We ran MACE-MPA-0 (machine-learned potential) on ZnCdMgO3 [Cm, #8] and found that its ΔHf is -1.81 eV per atom.